First-principles data

Calculations on the step running along the [-12-10] direction on the (10-10) facet of elemental ruthenium (P6₃/mmc) (unreconstructed, terrace ending in a close pair of planes, one layer high, from the vicinal (40-41) surface with terraces 16.9 Å wide, lowest-energy edge termination in PBEsol, whose least coordinated atom is Ru with 8 neighbours) with RPBE on rescaled PBEsol geometries (remark: such dipoles came out smaller than the few measured ones) yield a step dipole moment per repeat unit (positive when it reduces the work function) of -0.026 D. Calculations on a selenium-on-oxygen substitution (Se_O) in monoclinic hafnium(IV) oxide (P2₁/c) (in its lowest form at each charge) with DD-r2SCAN (remark: not checked against measurements) yield a minimum principal component of the elastic dipole tensor for q = 0 (positive = expansive) of -1.6 eV, a middle principal value of the elastic dipole tensor Pij at q = 0 (positive = expands the crystal) of 11.4 eV and a highest principal component of the elastic dipole tensor, P_max (charge state 0, positive for expansion of the host) of 29.6 eV. With HSE06, we obtain for Mo on Al's site in YAG (Y3Al5O12) (Ia-3d) (on the 16a site with 6 O neighbours at a mean 1.92 Å) (remark: this charge state isn't settled) a shortest Mo–O separation, defect charge +3 of 1.89 Å, a molybdenum displacement from the lattice site in the +3 charge state of 0.00 Å, a shortest Mo–O separation, defect charge +2 of 1.93 Å, a molybdenum displacement from the lattice site in the +2 charge state of 0.00 Å, a shortest Mo–O separation, defect charge +1 of 1.99 Å and a molybdenum displacement from the lattice site in the +1 charge state of 0.00 Å. Calculations on a free-standing (101) film of 6 cation layers cut from rutile (P42/mnm) SnO2 (with 1 HF taken up on each face per 27 Å² cell) with r2SCAN+rVV10 (remark: not checked against measurements) yield a γ_surf (mean of both faces, relative to the crystal and free HF at 0 K) of 0.59 J/m^2, a 0 K formation energy E_f relative to bulk rutile (P42/mnm) and HF(g) of 166.9 meV per cation and an adsorption energy per HF relative to the bare film (negative if favorable) of -2.277 eV. Calculations on an In atom (bonded to 6 O at 2.07 to 2.62 Å) in amorphous InGaZnO4 of low density (4.75 g/cm³) (defect-free, quenched sample 5) with r2SCAN (remark: such values missed their lab check, which had only other elements; a learned potential made the glass) yield a ¹¹⁵In C_Q of 358 MHz and an asymmetry ηQ of the quadrupole coupling tensor of 0.49. Calculations on R3m InGaZnO₄ with Hf substituted for 6.25% of the In atoms (7.7×10²⁰ cm⁻³) (crystal with Ga and Zn in separate layers, periodic array of neutral dopants, at the undoped r2SCAN lattice, site symmetry 3m, no spin-orbit coupling) with r2SCAN (remark: not checked against measurements; another form is close in energy, and other methods may prefer it) yield a height of the Fermi level above the conduction band bottom of 0.977 eV. Calculations on interstitial H at the inversion domain boundary of the type IDB* on (10-10) in ZnO (P63mc) (charge +1) with HSE06 on r2SCAN geometries (remark: not checked against measurements) yield a segregation energy at the lowest-energy site in the fault (negative = bound) of -0.364 eV. With r2SCAN, we obtain for fcc Al Σ3 (771)/(113) [1-10] asymmetric tilt grain boundary (remark: not checked against measurements) an ideal work of separation referenced to relaxed pristine surfaces of 1.88 J/m^2 and an ideal brittle fracture energy of the perfect lattice on the GB planes of 2.20 J/m^2.